Calculated properties

Task: estimate the PBE+U result for cupric selenate (CuSeO₄) (Cmcm).
Answer: magnetic moment 0.17 μB per atom

Q: What does PBEsol give for Ti8Si7Ge (C2/m)?
A: The density of states within about 0.4 eV of the Fermi level is 0.600 states/eV per atom.

Q: What does HSE06 give for Zr2TiSnN4Cl4 (Fmm2)?
A: The theoretical band gap is 2.36 eV.

Q: What does PBEsol give for HfCoNiSi2 (I-4m2)?
A: The density of states within about 0.4 eV of the Fermi level is 0.663 states/eV per atom.

Q: What does PBE give for the (010) face of InGa₃AlAs₅ (Cm) (8.3-Å-thick slab)?
A: The ionization energy is 5.05 eV.

Q: What does HSE03 give for the (111) face of diamond-cubic germanium (Fd-3m) (H-capped slab of thickness 6.7 Å)?
A: The theoretical band gap is 1.09 eV.

Task: estimate the PBEsol result for ScInGa₂O₆ (Cm).
Answer: mean distance from In to its 6 nearest neighbours 2.170 Å and mean distance from Sc to its 6 nearest neighbours 2.124 Å

Q: What does LDA give for the (110) face of Cs₂MoTlF₆ (Fm-3m) (10.1-Å-thick slab)?
A: The electron affinity is 2.54 eV.

Task: estimate the PBE0 result for α-NaAlO2 (R-3m).
Answer: theoretical band gap 7.51 eV

Q: What does PBE give for the (010) face of GeSi₂N₄ (P2₁/m) (7.4-Å-thick slab)?
A: The theoretical band gap is 1.03 eV.

Q: What does PBE+D3(BJ) give for Sb₄SSeTe₄ (Cm) (remark: doubtful: the gap is so narrow that the bands may be inverted)?
A: The electron effective mass is 0.24 electron masses.

Q: What does PBE+D3(BJ) give for W3MoSe4Te4 (P3m1)?
A: The lattice constant a is 3.386 Å and the lattice constant c is 26.52 Å.

Q: What does HSE06@PBE give for the (11-20) face of ordered Ga₀.₇₅Al₀.₂₅N (P3m1) (4.7-Å-thick slab)?
A: The theoretical band gap is 2.67 eV.
As measured, Ga0.75Al0.25N (alloy) has an optical gap of 4.2 eV (film, nanostructure, 10 K, approximate absorption edge, waveguide layer in GaN quantum dot heterostructure, photoluminescence excitation).

Q: What does PET-MAD-S 1.6 (machine-learned potential) give for the (11-20) face of CdHgBe₂S₄ (P3m1) (3.7-Å-thick slab)?
A: The surface energy is 0.15 J/m².

Q: What does r2SCAN give for a neutral Ti vacancy (next to 4 C and 2 N) in Ti₂CN (P-1) (32-atom host supercell)?
A: The density of states within about 0.4 eV of the Fermi level is 0.213 states/eV per atom.

Task: estimate the PBE result for the (010) face of diniobium pentoxide (Nb₂O₅) (Pmmn) (6.4-Å-thick slab).
Answer: ionization energy 5.91 eV
Experiment gives Nb2O5 (phase not stated) an ionisation energy of 7.79 eV.